Calculated properties

formula	system	method	remark	result
Sb-doped 2H-WS$_{2}$ (P63/mmc) with 1% of S sites substituted (3.7×10²⁰ cm⁻³)	ordered uncharged dopants in a bulk layered crystal, r2SCAN+rVV10-optimized lattice of the undoped material, spin-orbit effects ignored	TASK on r²SCAN+rVV10 geometries	not checked against measurements	band velocity at the Fermi surface normalized to the undoped band's (corrected for the dopant array's band folding) 0.94; spectral weight retained by the unfolded band at E$_{F}$ 89 %; Sb band character at E$_{F}$ 2.9 %; projected weight of the undoped band on the atom to be replaced, at the Fermi surface 0.3 %
N-doped ZnTe (F-43m, 6.25% of Te sites substituted, 1.1×10²¹ cm⁻³)	non-SOC calculation, ordered array of charge-neutral dopants, undoped r2SCAN+rVV10 cell parameters	r2SCAN meta-GGA	not checked against measurements	band velocity at the Fermi surface normalized to the undoped band's (corrected for the dopant array's band folding) 0.93; spectral weight retained by the unfolded band at E$_{F}$ 83 %; N band character at E$_{F}$ 1.4 %; projected weight of the undoped band on the atom to be replaced, at the Fermi surface 5.2 %
cubic SrTiO3 (Pm-3m) with H on 1.23% of the O sites (6.2×10²⁰ cm⁻³)	periodic array of neutral dopants, at the undoped r2SCAN lattice, no spin-orbit coupling	r2SCAN meta-GGA	not checked against measurements	band velocity at the Fermi surface normalized to the undoped band's (corrected for the dopant array's band folding) 0.95; spectral weight retained by the unfolded band at E$_{F}$ 99 %; H band character at E$_{F}$ 0.0 %; projected weight of the undoped band on the atom to be replaced, at the Fermi surface 0.0 %
InAs (space group F-43m) doped with 2.8×10²⁰ cm⁻³ P occupying 1.56% of the As sublattice	non-SOC calculation, ordered array of charge-neutral dopants, undoped r2SCAN+rVV10 cell parameters	TASK on r²SCAN geometries	not checked against measurements	conduction electron group velocity as a fraction of the undoped band's at the filling level for one electron per dopant atom, corrected for folding by the dopant superlattice 1; spectral weight retained by the unfolded CB at the energy that one electron per dopant would fill it to 100 %; P character of the conduction band at the Fermi level corresponding to one electron per dopant 0.9 %; projection of the pristine host conduction band onto the atom the dopant replaces, at the Fermi energy assuming one electron per dopant 0.7 %
GaN (space group P63mc) doped with 2.7×10²¹ cm⁻³ Bi (6.25% of the N sublattice)	neutral dopants in a periodic supercell, undoped r2SCAN lattice parameters, without SOC	r2SCAN meta-GGA	not checked against measurements; the doped cell is a semimetal	conduction electron group velocity as a fraction of the undoped band's at the filling level for one electron per dopant atom, corrected for folding by the dopant superlattice 0.95; spectral weight retained by the unfolded CB at the energy that one electron per dopant would fill it to 55 %; Bi character of the conduction band at the Fermi level corresponding to one electron per dopant 0.5 %; projection of the pristine host conduction band onto the atom the dopant replaces, at the Fermi energy assuming one electron per dopant 4.1 %
P-4m2 InAlP$_{2}$ doped with 1.4×10^21 cm^-3 O on P sites (6.25% substitution)	ordered alloy, neutral dopants in a periodic supercell, undoped r2SCAN lattice parameters, without SOC	HSE06 on r²SCAN geometries	not checked against measurements	conduction electron group velocity as a fraction of the undoped band's at the filling level for one electron per dopant atom, corrected for folding by the dopant superlattice 0.78; spectral weight retained by the unfolded CB at the energy that one electron per dopant would fill it to 64 %; O character of the conduction band at the Fermi level corresponding to one electron per dopant 2.1 %; projection of the pristine host conduction band onto the atom the dopant replaces, at the Fermi energy assuming one electron per dopant 2.2 %
ZnSe (space group F-43m) doped with 3.4×10²⁰ cm⁻³ P occupying 1.56% of the Se sublattice	neutral dopants in a periodic supercell, undoped r2SCAN lattice parameters, without SOC	TASK on r²SCAN geometries	not checked against measurements	band velocity at the Fermi surface normalized to the undoped band's (corrected for the dopant array's band folding) 0.84; spectral weight retained by the unfolded band at E$_{F}$ 71 %; P band character at E$_{F}$ 10 %; projected weight of the undoped band on the atom to be replaced, at the Fermi surface 1.2 %
β-Ga2O3 (C2/m) with Y on 1.67% of the Ga sites (6.3×10²⁰ cm⁻³)	periodic array of neutral dopants, site beside 6 O, at the undoped r2SCAN lattice, no spin-orbit coupling	LAK on r²SCAN geometries	not checked against measurements	conduction electron group velocity as a fraction of the undoped band's at the filling level for one electron per dopant atom, corrected for folding by the dopant superlattice 0.99; spectral weight retained by the unfolded CB at the energy that one electron per dopant would fill it to 97 %; Y character of the conduction band at the Fermi level corresponding to one electron per dopant 0.3 %; projection of the pristine host conduction band onto the atom the dopant replaces, at the Fermi energy assuming one electron per dopant 0.9 %
C-substituted InAlP$_{2}$ (P-4m2, 3.12% of In atoms replaced, dopant density 3.4×10²⁰ cm⁻³)	ordered-alloy crystal, periodically repeated neutral dopant, fixed undoped r2SCAN cell, mirror-only (m) site, no spin–orbit coupling	r2SCAN meta-GGA	not checked against measurements; another form is close in energy, and other methods may prefer it	conduction electron group velocity as a fraction of the undoped band's at the filling level for one electron per dopant atom, corrected for folding by the dopant superlattice 0.85; spectral weight retained by the unfolded CB at the energy that one electron per dopant would fill it to 69 %; C character of the conduction band at the Fermi level corresponding to one electron per dopant 2.7 %; projection of the pristine host conduction band onto the atom the dopant replaces, at the Fermi energy assuming one electron per dopant 1.4 %
C-substituted GaAlAs$_{2}$ (P-4m2, 3.12% of Al atoms replaced, dopant density 3.4×10²⁰ cm⁻³)	ordered alloy, neutral dopants in a periodic supercell, undoped r2SCAN lattice parameters, without SOC	TASK on r²SCAN geometries	not checked against measurements	conduction electron group velocity as a fraction of the undoped band's at the filling level for one electron per dopant atom, corrected for folding by the dopant superlattice 0.95; spectral weight retained by the unfolded CB at the energy that one electron per dopant would fill it to 88 %; C character of the conduction band at the Fermi level corresponding to one electron per dopant 2.9 %; projection of the pristine host conduction band onto the atom the dopant replaces, at the Fermi energy assuming one electron per dopant 0.2 %
3C-SiC (F-43m) with B on 1.56% of the Si sites (7.6×10²⁰ cm⁻³)	periodic array of neutral dopants, at the undoped r2SCAN lattice, no spin-orbit coupling	TASK on r²SCAN geometries	not checked against measurements	band velocity at the Fermi surface normalized to the undoped band's (corrected for the dopant array's band folding) 0.97; spectral weight retained by the unfolded band at E$_{F}$ 92 %; B band character at E$_{F}$ 1.3 %; projected weight of the undoped band on the atom to be replaced, at the Fermi surface 0.4 %
R-3c α-Ga$_{2}$O$_{3}$ with 1.56% Hf_Ga (Hf concentration 6.5×10²⁰ cm⁻³)	neutral dopants in a periodic supercell, undoped r2SCAN lattice parameters, without SOC	TASK on r²SCAN geometries	not checked against measurements	band velocity at the Fermi surface normalized to the undoped band's (corrected for the dopant array's band folding) 0.99; spectral weight retained by the unfolded band at E$_{F}$ 99 %; Hf band character at E$_{F}$ 0.3 %; projected weight of the undoped band on the atom to be replaced, at the Fermi surface 0.9 %
heavily doped InGaZnO$_{4}$ (R3m) in which 3.1×10²¹ germanium atoms per cm³ replace 25% of the zinc atoms	non-SOC calculation, crystal with distinct Ga and Zn layers, ordered array of charge-neutral dopants, local symmetry C$_{s}$, undoped lattice constants from r2SCAN	TASK on r²SCAN geometries	not checked against measurements; the host is distorted throughout the cell	conduction electron group velocity as a fraction of the undoped band's at the filling level for one electron per dopant atom, corrected for folding by the dopant superlattice 0.89; spectral weight retained by the unfolded CB at the energy that one electron per dopant would fill it to 71 %; Ge character of the conduction band at the Fermi level corresponding to one electron per dopant 4.7 %; projection of the pristine host conduction band onto the atom the dopant replaces, at the Fermi energy assuming one electron per dopant 1.9 %
Zn$_{2}$SnO$_{4}$ (P$_{4122}$), with 12.5% of Zn replaced by Zr (3.1 × 10^21 cm^-3)	periodically repeated neutral dopants, site with 4 O neighbors and point symmetry 1, r2SCAN lattice constants of the pristine host, no SOC	r2SCAN meta-GGA	not checked against measurements; the host is distorted throughout the cell; another form is close in energy, and other methods may prefer it	conduction electron group velocity as a fraction of the undoped band's at the filling level for one electron per dopant atom, corrected for folding by the dopant superlattice 0.96; spectral weight retained by the unfolded CB at the energy that one electron per dopant would fill it to 53 %; Zr character of the conduction band at the Fermi level corresponding to one electron per dopant 14 %; projection of the pristine host conduction band onto the atom the dopant replaces, at the Fermi energy assuming one electron per dopant 3.3 %
C-doped 2H-MoS$_{2}$ (P63/mmc) with 2.08% of S sites substituted (7.7×10²⁰ cm⁻³)	ordered uncharged dopants in a bulk layered crystal, r2SCAN+rVV10-optimized lattice of the undoped material, spin-orbit effects ignored	TASK on r²SCAN+rVV10 geometries	not checked against measurements	ratio of doped to undoped valence-band velocity, folding-corrected, at the level for one hole per dopant 0.77; Bloch character retained by the unfolded valence band at the energy to which one hole per dopant would empty it 81 %; C orbital weight in the valence band at E$_{F}$ for one hole per dopant 1.8 %; fraction of undoped valence-band states on the atom that the dopant replaces, at E$_{F}$ for one hole per dopant 0.7 %
gallium-doped cubic-phase ZnS (F-43m) (Ga on 1.56% of Zn sites, 4.0×10²⁰ Ga atoms per cm³)	neutral dopants in a periodic supercell, undoped r2SCAN lattice parameters, without SOC	TASK on r²SCAN geometries	not checked against measurements	conduction electron group velocity as a fraction of the undoped band's at the filling level for one electron per dopant atom, corrected for folding by the dopant superlattice 0.96; spectral weight retained by the unfolded CB at the energy that one electron per dopant would fill it to 91 %; Ga character of the conduction band at the Fermi level corresponding to one electron per dopant 1.1 %; projection of the pristine host conduction band onto the atom the dopant replaces, at the Fermi energy assuming one electron per dopant 0.7 %
InSb (space group F-43m) doped with 9.0×10²⁰ cm⁻³ Sn occupying 6.25% of the In sublattice	non-SOC calculation, ordered array of charge-neutral dopants, undoped r2SCAN+rVV10 cell parameters	LAK on r²SCAN geometries	not checked against measurements; the mass is rough, as the band is strongly mixed	band velocity at the Fermi surface normalized to the undoped band's (corrected for the dopant array's band folding) 1
GaAs (space group F-43m) doped with 3.4×10²⁰ cm⁻³ Y occupying 1.56% of the Ga sublattice	neutral dopants in a periodic supercell, undoped r2SCAN lattice parameters, without SOC	TASK on r²SCAN geometries	not checked against measurements	conduction electron group velocity as a fraction of the undoped band's at the filling level for one electron per dopant atom, corrected for folding by the dopant superlattice 0.99; spectral weight retained by the unfolded CB at the energy that one electron per dopant would fill it to 95 %; Y character of the conduction band at the Fermi level corresponding to one electron per dopant 0.6 %; projection of the pristine host conduction band onto the atom the dopant replaces, at the Fermi energy assuming one electron per dopant 1.0 %
Si-doped BAs (F-43m, 3.12% of B sites substituted, 1.1×10²¹ cm⁻³)	neutral dopants in a periodic supercell, undoped r2SCAN lattice parameters, without SOC	LAK on r²SCAN geometries	not checked against measurements	band velocity at the Fermi surface normalized to the undoped band's (corrected for the dopant array's band folding) 0.98; spectral weight retained by the unfolded band at E$_{F}$ 95 %; Si band character at E$_{F}$ 5.1 %; projected weight of the undoped band on the atom to be replaced, at the Fermi surface 1.4 %
Be-doped BAs (F-43m, 3.12% of B sites substituted, 1.1×10²¹ cm⁻³)	neutral dopants in a periodic supercell, undoped r2SCAN lattice parameters, without SOC	TASK on r²SCAN geometries	not checked against measurements	band velocity at the Fermi surface normalized to the undoped band's (corrected for the dopant array's band folding) 0.98; spectral weight retained by the unfolded band at E$_{F}$ 94 %; Be band character at E$_{F}$ 2.5 %; projected weight of the undoped band on the atom to be replaced, at the Fermi surface 1.3 %
α-Ga$_{2}$O$_{3}$:Cl (R-3c) with Cl_O on 2.08% of O sites, 1.3×10²¹ cm⁻³	neutral dopants in a periodic supercell, undoped r2SCAN lattice parameters, without SOC	HSE06 on r²SCAN geometries	not checked against measurements	band velocity at the Fermi surface normalized to the undoped band's (corrected for the dopant array's band folding) 1.02; spectral weight retained by the unfolded band at E$_{F}$ 98 %; Cl band character at E$_{F}$ 1.0 %; projected weight of the undoped band on the atom to be replaced, at the Fermi surface 1.0 %
Br-doped 2H-MoTe$_{2}$ (P63/mmc) with 1% of Te sites substituted (2.6×10²⁰ cm⁻³)	bulk, supercell with neutral dopants, fixed undoped r2SCAN+rVV10 lattice, Wyckoff site symmetry m, spin-orbit coupling omitted	LAK on r²SCAN+rVV10 geometries	not checked against measurements; another form is close in energy, and other methods may prefer it	conduction electron group velocity as a fraction of the undoped band's at the filling level for one electron per dopant atom, corrected for folding by the dopant superlattice 0.95; spectral weight retained by the unfolded CB at the energy that one electron per dopant would fill it to 94 %; Br character of the conduction band at the Fermi level corresponding to one electron per dopant 0.2 %; projection of the pristine host conduction band onto the atom the dopant replaces, at the Fermi energy assuming one electron per dopant 0.2 %
wurtzite CdS (P63mc) with Al on 6.25% of the Cd sites (1.2×10²¹ cm⁻³)	periodic array of neutral dopants, at the undoped r2SCAN+rVV10 lattice, no spin-orbit coupling	LAK on r²SCAN geometries	not checked against measurements	band velocity at the Fermi surface normalized to the undoped band's (corrected for the dopant array's band folding) 0.98; spectral weight retained by the unfolded band at E$_{F}$ 92 %; Al band character at E$_{F}$ 3.1 %; projected weight of the undoped band on the atom to be replaced, at the Fermi surface 3.0 %
3C-SiC crystal (F-43m) with 1.5×10²¹ selenium atoms per cubic centimeter incorporated on 3.12% of its carbon sites	neutral dopants in a periodic supercell, undoped r2SCAN lattice parameters, without SOC	r2SCAN meta-GGA	not checked against measurements; the mass is rough, as the band is strongly mixed	band velocity at the Fermi surface normalized to the undoped band's (corrected for the dopant array's band folding) 1